formula & space group & case & functional & remark & result \\
\hline
La2ZnIn & P4/mmm & neutral In-on-Zn antisite, 32-atom cell, from the pure elements & r2SCAN+D3(BJ) & - & defect formation energy -0.53 eV \\
In2AlPAs2 & P3m1 & neutral P vacancy defect (Vac_{P}) (next to 3 Al and 1 In), calculated in a cell of 48 atoms & mBEEF & doubtful: the moment doesn't fit the electron count, so bands are partly filled on this k-mesh & net spin moment of the cell 0.778 μB; largest spin moment on one atom 0.044 μB \\
Al5NP4 & I-4 & - & hybrid DFT (HSE06) & - & lattice constant a 8.256 Å; lattice constant c 5.237 Å \\
Zr3Mn8Ga & P3m1 & neutral Mn vacancy defect (Vac_{Mn}) (next to 6 Mn), 36-site supercell, all Δμ = 0 relative to the elemental phases & DFT (r2SCAN) & doubtful: it includes the strain energy of another functional's geometry & defect formation energy 1.13 eV \\
In2SnSiO6 & P31m & - & hybrid DFT (HSE06) & - & energy of formation -1.77 eV/atom \\
AgAlSiTe2Se2 & C2 & - & DFT-LDA & doubtful: it includes the strain energy of another functional's geometry & energy of formation -0.31 eV/atom \\
Co3Pd5Ni2 & P3m1 & - & DFT (r2SCAN) & - & elastic constant C13 130.0 GPa; elastic constant C33 308.6 GPa; elastic constant C44 49.93 GPa; largest spin moment on one atom 2.222 μB; Poisson's ratio (Hill average) 0.354 \\
Fr2KAlCl6 & Fm-3m & Cs substituting for K, 1 in 4 & PET-MAD-S 1.6 (machine-learned potential) & - & substitution energy 0.53 eV \\
VOF & P4_12_12 & - & hybrid DFT (HSE06) & - & calculated widest gap near the Fermi level 2.479 eV; calculated gap between filled and empty levels 2.479 eV; largest spin moment on one atom 1.640 μB \\
ScNiSn(110) surface & F-43m & 8.6-Å-thick slab & DFT (r2SCAN) & - & mean distance to the nearest neighbour 2.526 Å; distance between the film's outermost nuclei 6.431 Å; shortest distance between two atoms 2.495 Å \\
NbAu4(101) surface & I4/mmm & 11.4-Å-thick slab & PET-OMAD-S (machine-learned potential) & - & surface energy 1.60 J/m2 \\
Pt4In(001) surface & Imma & 6.9-Å-thick slab & SOGGA & doubtful: it includes the strain energy of another functional's geometry & surface energy 2.00 J/m2 \\
ScZrSnC & P-6m2 & P substituting for C, 1 in 8 & WC & - & density of states within about 0.4 eV of the Fermi level 0.352 states/eV per atom \\
YSc2CuAl3Ge2 & Amm2 & - & vdW-DF & - & density of states within about 0.2 eV of the Fermi level 0.482 states/eV per atom \\
TaNb2 & I4/mmm & - & DFT (PBEsol) & - & lowest optical phonon at the zone centre (negative if imaginary) 149.5 cm⁻¹ \\
Ge2SeTe(010) surface & Cm & 8.1-Å-thick slab & DFT (r2SCAN) & - & calculated smallest direct gap 1.169 eV \\
Ba4Ru3O10 & Cmce & - & r2SCAN+rVV10 & doubtful: it includes the strain energy of another functional's geometry & energy of formation -2.22 eV/atom \\
Sc3Ir2Ga3 & P31m & La-for-Sc substitution (La_{Sc}), substitution level 1/9 & hybrid DFT (HSE06) & - & density of states within about 0.4 eV of the Fermi level 0.388 states/eV per atom \\
Co4Al13 & Pnnm & Si-for-Al substitution (Si_{Al}) (site 8 of 15), substitution level 1/78 & MACE-MPA-0 (machine-learned potential) & - & substitution energy 0.43 eV \\
PtPd3In4 & R3 & neutral Pd-on-In antisite defect (Pd_{In}) (next to 6 In, 6 Pd and 1 Pt), calculated in a cell of 32 atoms & HSE12 & - & density of states within about 0.4 eV of the Fermi level 0.319 states/eV per atom \\
pyrite-type MgTe2 & Pa-3 & (110) surface, 7.4 Å film & DFT (PBEsol) & - & surface energy 0.52 J/m2 \\
Hf3Zr3GaBi2(10-10) surface & P-62m & 13.2-Å-thick slab & hybrid DFT (HSE06) & - & work function 3.56 eV \\
SrCa2Te3(11-20) surface & P-3m1 & 13.6-Å-thick slab & DFT-LDA & - & calculated band gap 1.67 eV \\
CoAlF6(10-10) surface & R-3 & 7.2-Å-thick slab & r2SCAN+rVV10 & doubtful: it includes the strain energy of another functional's geometry & surface energy 0.70 J/m2 \\
KCuSe & P6_3/mmc & Br-for-Se substitution (Br_{Se}), substitution level 1/8 & DFT (r2SCAN) & - & substitution energy 1.45 eV \\
Y6MoSb2(10-10) surface & P-62m & 14.0-Å-thick slab & BEEF-vdW & doubtful: it includes the strain energy of another functional's geometry & surface energy 0.89 J/m2 \\
HfNi6Sn & P4/mmm & - & DFT (r2SCAN) & - & lattice constant a 3.697 Å; lattice constant c 7.353 Å \\
MgYAl4 & - & (100) slab, thickness ≈ 9 Å, indexed as {11-20} in the underlying hexagonal cell, Ag substituted for the outermost Mg & DFT (r2SCAN) & - & density of states within about 0.2 eV of the Fermi level 0.484 states/eV per atom \\
La2I5(110) surface & P2_1/m & 7.7-Å-thick slab & SOGGA & - & ionization energy 4.39 eV \\
MgCd2Te3 & P3m1 & neutral Mg vacancy defect (Vac_{Mg}) (site 1 of 2), calculated in a cell of 36 atoms & DFT (r2SCAN) & - & mean outward shift of the defect site's first shell of neighbours -0.173 Å; largest shift of a host atom 0.251 Å \\
Pb3Hf2SnO9 & P3m1 & P-for-O substitution (P_{O}) (site 2 of 3), substitution level 1/18 & TASK & doubtful: the moment doesn't fit the electron count, so bands are partly filled on this k-mesh & net spin moment of the cell 0.521 μB; largest spin moment on one atom 0.165 μB \\
MnPtCu2 & I4/mmm & - & DFT (PBEsol) & - & bulk modulus 182 GPa \\